With rev-vdW-DF2, we obtain for the transition state for diffusion of H into the stepped Rh(211) surface (1.4 H atoms/nm², between its most stable site up to 2.15 Å deep and that 2.15 to 4.3 Å deep) a vibrational wavenumber of H in the frozen host (lower of two modes normal to the path) of 1535 cm⁻¹ and a ν_⊥(H) (higher of two modes perpendicular to the path, fixed host) of 1648 cm⁻¹.
With rev-vdW-DF2, we obtain for H_ad on the (111) face of Pt (most favorable site of the most weakly adsorbed atom at a surface coverage of 10.6 H atoms per nm² (5 per supercell), the rest left on the surface) a H vibrational frequency (lowest of three modes, frozen lattice) of 393 cm⁻¹, a second lowest of the three H normal-mode frequencies in a rigid host of 444 cm⁻¹ and a vibrational wavenumber of H in the frozen host (highest of its three modes) of 2195 cm⁻¹.
With rev-vdW-DF2, we obtain for H adatoms on the ferromagnetic Co(0001) face (most favorable site of the most weakly adsorbed atom at a surface coverage of 14.7 H atoms per nm² (7 per supercell), the rest left on the surface) a H vibrational frequency (lowest of three modes, frozen lattice) of 912 cm⁻¹, a second lowest of the three H normal-mode frequencies in a rigid host of 1000 cm⁻¹ and a vibrational wavenumber of H in the frozen host (highest of its three modes) of 1205 cm⁻¹.